Task: estimate the HSE06 (partly with r²SCAN force constants) + T-matrix and Boltzmann transport result for a zirconium substitutional on silicon (Zr_Si) in zinc-blende SiC (charge state 0, 1×10²⁰ defects per cm³) (remark: the same calculation in r2SCAN missed its lab check; may not be converged in the phonon mesh; from a small supercell, whose images affect the defect strongly).
Answer: reduction of the lattice thermal conductivity at 300 K 61 % and added thermal resistivity at 300 K 2.8 m K/kW

Q: What does HSE06 (partly with r²SCAN force constants) + T-matrix and Boltzmann transport give for Fe on Ga's site in zinc-blende GaAs in F-43m (neutral, 5 unpaired electrons, 1e20 defects/cm³) (remark: the same calculation in r2SCAN missed its lab check; leaves out scattering by the defect's spin or reorientation; the change in the bonds probably reaches beyond the atoms calculated)?
A: The reduction of the lattice thermal conductivity at 300 K is 19 % and the added thermal resistivity at 300 K is 5.0 m K/kW.